* ZrRuO4 (P2/c): DFT-r2SCAN volume 11.5 Å³ per atom
* TeO2 (P2_1/c): r²SCAN+D4 modulus of elasticity in shear 66 GPa, modulus of elasticity 169 GPa; vs expt.: TeO2 (P41212): Young's modulus 45 GPa; TeO2 (amorphous): shear modulus 20.6 GPa (298 K, ultrasonic)
* NiAl2O5 (P4/mmm): r²SCAN+U maximum local moment m_max 1.90 μB, saturation magnetisation μ_0M_s 0.35 T, absolute spin polarisation at the Fermi level 20 %, FM stabilisation energy against the most favourable competing order 11 meV per magnetic atom
* Mn5TeCl9 (P2_12_12): DFT-r2SCAN calculated density 3.49 g/cm³, E_hull (compound itself excluded from the hull) 42 meV/atom, cohesive energy 3.46 eV/atom
* β-Mg3As2 (P-3m1): DFT-r2SCAN calculated density 3.49 g/cm³, E_hull (compound itself excluded from the hull) 31 meV/atom, cohesive energy 2.94 eV/atom; vs expt.: Mg3As2 (phase not stated): density 3.15 g/cm³ (298 K)
* AlSi3N5 (P2_1/m): DFT-r2SCAN formation energy from the elements -1.30 eV/atom
* Ba2LaTaO6 (Fm-3m): DFT-r2SCAN volume 16.4 Å³ per atom
* LiSr6Ca4Cr6O26 (P-3), double counting: following, bands: r2scan, kelvin: 600: r²SCAN+DMFT at 600 K percentage of magnetic-ion-derived states at the poorer edge of the DMFT gap Eg, reported as 0 if Eg is zero or set by a wide band 0.00 %